Computed values

| formula | symmetry | system | functional | remark | result |
|---|---|---|---|---|---|
| rhombohedral In₃SnGe₂Sb₃ | R3, rhombohedral | - | r²SCAN | - | volume 27.1 Å³ per atom |
| orthorhombic LaCuO₃ | Ama2, orthorhombic | - | HSE06 | - | lattice constant a 5.409 Å; lattice constant b 12.71 Å; lattice constant c 4.027 Å; density 6.008 g/cm³; mean distance to the nearest neighbour 1.944 Å |
| cubic ordered Mg₀.₂₅Hg₀.₇₅S | P4̄3m, cubic | - | r²SCAN | - | mean electron effective mass 0.10 electron masses |
| InAlN2 | R3m | -0.8% biaxial strain in the (10-10) plane | PBEsol | - | volume 12.8 Å³ per atom |
| hexagonal Mg₃Ir₂PdIn₃ | P6̄2m, hexagonal | - | SevenNet-l3i5 (machine-learned potential) | - | volume 17.9 Å³ per atom |
| trigonal AlBN₂ | P3m1, trigonal | pressure: 5 GPa | r²SCAN | - | calculated smallest direct gap 5.862 eV |
| HfTiZr2S6Se2 | Cm | - | HSE06+D3 | - | density 4.586 g/cm³; mean distance to the nearest neighbour 2.498 Å; lattice constant a 12.13 Å; lattice constant b 7.236 Å; lattice constant c 8.708 Å; β of the conventional cell 134.0 ° |
| AgAu2Cu2 | C2/m | - | r²SCAN | - | calculated band gap 0.00 eV |
| triclinic ordered HgSi₀.₅Ge₀.₅P₀.₅As₁.₅ | P1, triclinic | - | PET-OMat-S (machine-learned potential) | - | shear modulus (Hill average) 28.89 GPa; Young's modulus (Hill average) 74.11 GPa; Poisson's ratio (Hill average) 0.283; longitudinal speed of sound in a polycrystal 3.889 km/s; transverse speed of sound in a polycrystal 2.140 km/s; elastic Debye temperature 243.1 K |
| Ba2LuPO6 | Fm-3m | - | SevenNet-l3i5+D3(BJ) (machine-learned potential) | without LO-TO splitting | highest zone-center phonon frequency 717 cm⁻¹ |
| cubic CaCu₂In | Fm3̄m, cubic | - | r2SCAN-L | - | density of states within about 0.2 eV of the Fermi level 0.461 states/eV per atom; mean Fermi velocity 7.449 10⁵ m/s |
| monoclinic HgPtCl₆ | C2/m, monoclinic | +3% [001] uniaxial strain, lateral dimensions fixed | HSE06+D3 | - | calculated band gap 2.56 eV |